First-principles data

Cd2SnSiO6 (R3) by DFT-PBE => alloy formation enthalpy from the R32 parent compounds CdSnO<sub>3</sub> and CdSiO<sub>3</sub> -15.16 meV per atom